DFT results

At the r2SCAN level, Cd8Te7S (F-43m) shows a magnetization M of 0.00 μ_B/atom.

According to RPBE, Nb5Ga2Sb (I4/mcm) has a RPBE adsorption energy of O of -2.597 eV.